formula & space group & method & remark & magnetic moment [μB per atom] \\
\hline
VMo$_3$Se$_7$Te & P3m1 & LDA & doubtful: the smearing may have much effect on the result & 0.05 \\